Formula & Space group & Case & Theory & Remark & Result \\
\hline
polar o-phase (Pca21) Hf0.5Zr0.5O2 (001) film with 6 layers of metal ions and vacuum on both sides & - & c-axis polar, Hf and Zr planes alternating, (1×2) cell, 2 OH⁻ adsorbed at the positive polar face and 2 H⁺ at the negative polar face, 2 Sc substituted for Hf and 1 O vacancy in each 53 Å² cell, dopants in the first cation layer of the positive polar face & r²SCAN on r²SCAN+rVV10 geometries & not checked against measurements; includes a lasting rearrangement of the host; sensitive to the arrangement of H & change on doping in the vacuum-level step (polarization's positive face minus polarization's negative face) 0.34 eV \\
reaction Ir(Me-amd)(CO)2* → Ir(Me-amd)(CO)* + CO* on Ir(111) precovered with 11.2 Al per nm² & - & 1.61 nm² cell, Me-amd: N,N'-dimethylacetamidinate & rev-vdW-DF2 & this method missed its lab check on clean surfaces' barriers; the surface itself rearranges; an adsorbed state may be short-lived; the barrier may be far too high, as the path may not begin at the reactant's lowest pose; the search may have missed a lower arrangement of the layer & activation barrier from the adsorbed reactant 1.78 eV \\
a 6-atom Nb cluster on Si(111), with one CH3 on each top Si atom & - & lowest heaped or upright form & r²SCAN+rVV10 & may include a change of the surface itself & shortest Nb-Nb distance within the cluster 2.29 Å; shortest distance to a surface H atom 2.33 Å; net Bader charge on the cluster 0.29 e; net Hirshfeld spin moment on the cluster 1.9 μB; adhesion energy against the free cluster frozen in this shape (positive if bound) 1.27 eV \\
Ni substituting for W at the tetragonal WSi2(110)/Ti-terminated TiN(111) coincidence interface & - & solute coverage 1 atom per 0.71 nm², 4:9 coincidence cell, 0.2° rotation, TiN strained 1.2% and 0.4% & r2SCAN & not checked against measurements; an idealized interface, with no sites tried inside the TiN; the conductor would break within itself first & free-surface segregation energy from a substitutional site in bulk WSi2 (negative if bound) (solute on the WSi2 fracture surface) -3.06 eV \\
4H-SiC & - & rhodium on the silicon site (RhSi), 4H polytype, charge -2, spin 3/2, on the hexagonal site of Si, about C3v symmetry, nucleus: Rh with 4 C at 2.07 to 2.09 Å, part of the defect and with the most spin & DD-PBE0 on HSE06 geometries & transition-metal guests' couplings missed their lab check; the orbital term is left out, and may be large & isotropic ¹⁰³Rh hyperfine coupling a 18.0 MHz; axial ¹⁰³Rh hyperfine coupling b (A∥ = a + 2b) 0.45 MHz \\
wurtzite AlN & - & potassium on the aluminum site (KAl), charge -1, spin 1/2, about Cs symmetry, nucleus: Al with 4 N at 1.87 to 1.90 Å, 4.48 Å from the atom with the most spin, mean of 2 alike & HSE06 & - & net spin on the atom (in its Voronoi cell) 0.005 electrons; net p spin on the atom (in its PAW sphere) 0.003 electrons; net d spin on the atom (in its PAW sphere) 0.001 electrons \\
monoclinic ZrO2 & P21/c & Al on Zr's site next to Ta on Zr's site, charge -1, spin 1/2, about C1 symmetry, nucleus: Zr with 7 O at 2.04 to 2.28 Å, 3.4 Å from the atom with the most spin & PBEsol on HSE06 geometries & - & net spin on the atom (in its Voronoi cell) 0.009 electrons \\
diamond(001) (2×1), H-covered apart from the site & - & reaction C2H4(g) → C2H4* (addition to dangling bonds; one C atom bonds to each site) at the two atoms of one dimer (bare C and bare C), 1.01 nm² slab cell & ωB97M-V//r²SCAN+rVV10 with a CCSD(T) cluster correction & r2SCAN+rVV10 missed its lab check on barriers & activation barrier (from the adsorbed state) 1.89 eV; transition-state energy (relative to the separated reactants) 1.65 eV; reverse barrier 4.76 eV; overall barrier (largest rise from any state to a later one) 1.89 eV \\